formula & symmetry & case & method & high-frequency dielectric constant in the independent-particle approximation with spin-orbit coupling \\
\hline
Tl2Hg3Se4 & C2/c & gap: HSE06, wavelength: 589, thickness: 500 & PBE with spin-orbit coupling, by independent particles and with the shift to HSE06's gap & 10.54 \\